- C4H12AlN (space group P21/c): r2SCAN+rVV10 shifted to the HSE06 gap refractive index n (λ → ∞) 1.57, ion-clamped dielectric constant 2.47, real refractive index (589 nm) 1.59, long-wavelength birefringence 0.003, birefringence Δn at 589 nm 0.003, Vd 53
- FeNi2CuN (space group P4/mmm): DFT (r2SCAN) plasma frequency 2.23 eV, root-mean-square Fermi velocity 1.91 ×10⁵ m/s, ρ·λ 21.4 ×10⁻¹⁶ Ω m², minimum plasma energy ħω_p 1.79 eV, plasma frequency along the direction where it is highest 2.43 eV, ρλ product along the best axis 18.4 ×10⁻¹⁶ Ω m²
- BaAg2CuV2O8 (space group P-1): r2SCAN+U Curie–Weiss θ -0.62 K
- Ba3ZnO4 (space group R-3c): DFT (r2SCAN) bulk modulus K 77 GPa
- NaBa3Nd3Si6O20 (space group Ama2): DFT (r2SCAN) (remark: 4f levels left out) distance to the convex hull 1 meV atom⁻¹, calculated density 4.47 g/cm³
- NaYZn2F8 (space group I422): DFT (r2SCAN) average volume per atom 12.3 Å3/atom
- C9H10Br2O (space group P-1): r2SCAN+rVV10 bulk modulus K 13 GPa
- C6H38B2MgN18 (space group R-3): r2SCAN+rVV10 magnitude of e²qQ/h at the B site 0.284 MHz, maximum boron nuclear quadrupole resonance (NQR) frequency 0.142 MHz, EFG tensor eigenvalue Vzz for C 3.01 ×10²¹ V/m², asymmetry parameter of the electric field gradient at C 0.58
- NiPd2Ag (space group P4/mmm): DFT (r2SCAN) E_f -0.02 eV/atom
- Ba5SnI4 (space group I4/m): r2SCAN+rVV10 interband imaginary permittivity ε″ at 3 eV 3.1, interband imaginary permittivity ε″ at 5 eV 1.9
- Li3Ho2YTe6 (space group C2/m): r2SCAN+rVV10 shifted to the HSE06 gap refractive index n (λ → ∞) 2.76, ion-clamped dielectric constant 7.59, real refractive index (589 nm) 3.12, long-wavelength birefringence 0.129, birefringence Δn at 589 nm 0.251, E_onset (direct absorption, α = 1/μm) 2.83 eV
- MnIn5Br8 (space group R3m): hybrid DFT (HSE06) max. abs. magnetic moment per Mn atom (within atomic spheres) 4.40 Bohr magnetons, max. abs. magnetic moment per In atom (within atomic spheres) 0.24 Bohr magnetons